[MN15-L] Hf₂B₃C in Imm2, #44: calculated band gap E_g = 0.00 eV
[DFT-HSE06] Hf₂Ru₂SiGe₃ in Amm2, #38: calculated band gap E_g = 0.00 eV
[B3LYP] GaScO3 in R3m: calculated band gap E_g = 3.98 eV
[revTPSS] zinc-blende mercury(II) selenide in F-43m, #216, +3% shear strain between [001] and [110]: calculated band gap E_g = 0.00 eV; vs experiment: unstrained HgSe (F-43m): band gap 0.0 eV (zero-gap material)
[DFT-HSE06] Pb₇S₅Se₂ in R-3m, #166, at 6 GPa: calculated band gap E_g = 0.43 eV
[WC] CaInSn in P6₃/mmc, #194, at 2 GPa: calculated band gap E_g = 0.00 eV
[B1WC] AgAuSnO₂ in C2/c, #15: calculated band gap E_g = 1.51 eV
[LAK] MgRuCuZn in Pmmm, +1.2% biaxial strain in the (001) plane: calculated band gap E_g = 0.00 eV